PBEsol gives PdInAgCu (space group P4mm) a ΔHf of -0.1 eV/atom.
r2SCAN+rVV10 gives Sn2GeSi7 (space group R3m) (remark: doubtful: it includes the strain energy of another functional's geometry) a ΔHf of 0.1 eV/atom.